First-principles data

formula, theory, remark, result
film of Pt(001) on TeO2(100) (paratellurite type), r2SCAN+rVV10, -, spacing 1.95 Å
"Fm-3m HfC(100) on Fm-3m Cu(100), fit 2", r2SCAN+rVV10, -, work of separation 2.60 J/m²; shortest distance across 2.02 Å; contact potential -0.322 eV
cadmium in copper at 600 K, r²SCAN, -, free energy of segregation to grain boundaries -0.506 eV; segregation energy at the deepest site -0.812 eV; volume added per dissolved atom 8.48 Å³
SrO(100) [Fm-3m]/AlInP2(001) [P-4m2] [zincblende (100)] stack, r2SCAN+rVV10 with HSE06 band edges, -, valence offset (film less substrate) -1.80 eV; conduction offset (film less substrate) 0.787 eV
As2Te3(001) [C2/m] with a Ta5Si3(211) [I4/mcm] overlayer, r2SCAN+rVV10, this method failed a lab check: work of separation, work of separation 2.61 J/m²
SrBi2O4(100) [C2/m] with a ZrO2(100) [P4_2/nmc] overlayer, r2SCAN+rVV10, -, work of separation 0.908 J/m²; shortest distance across 2.24 Å; interface dipole 0.822 eV
1L-PtSTe/1L-HfS2, r2SCAN+rVV10 with HSE06 band edges, "unreliable, as it has next to no gap", electron barrier from the lower sheet into the upper 0.963 eV
HgCdTe2(100) [P-4m2] [zincblende (110)]/AlInP2(112) [P-4m2] [zincblende (110)] stack, r2SCAN+rVV10 with HSE06 band edges, -, valence offset (film less substrate) 0.574 eV; conduction offset (film less substrate) -1.18 eV
ScPtSb(110) [F-43m] with a Zr5Ge3(10-10) [P6_3/mcm] overlayer, r2SCAN+rVV10, -, shortest distance across 2.74 Å; interface dipole -0.221 eV
I41/amd Mo2N(001) on P42/mnm MgTa2O6(100), r2SCAN+rVV10 with HSE06 band edges, this method failed a lab check: a barrier's change between two metals on one substrate, electron barrier 0.647 eV; hole barrier 3.80 eV
"Cu2HgGeS4(103) [I-42m] with an Al(111) [Fm-3m] overlayer, fit 2", r2SCAN+rVV10, this method failed a lab check: work of separation, work of separation 1.09 J/m²
TlSi on a-Al2O3, r²SCAN, a learned potential made the glass; this method failed a lab check: effective work function on HfO₂, effective work function 4.09 eV
film of Sb(0001) on N-terminated TaN(0001) (tungsten carbide structure), r2SCAN+rVV10, -, work of separation 0.950 J/m²; work of adhesion (at most twice the metal's surface energy) 0.601 J/m²; contact angle 0 degrees; spacing 1.75 Å
Bi(0001)/monolayer α-In2Se3 (tetrahedral In down) contact, r2SCAN+rVV10, -, unrelaxed work of separation 0.247 J/m²; spacing 3.37 Å; work function of the contact 4.17 eV; change of vacuum level on adding the sheet 1.52 eV
Mo0.75W0.25S2 on MoSi2N4, HSE06 with r2SCAN's spin-orbit shift, -, theoretical lower sheet's gap 2.40 eV; theoretical upper sheet's gap 2.06 eV
InGaN2(100) [Pmc2_1] [wurtzite (11-20)]/Al2O3(100) [C2/m] stack, r2SCAN+rVV10 with HSE06 band edges, -, valence offset (film less substrate) 1.47 eV; conduction offset (film less substrate) -3.58 eV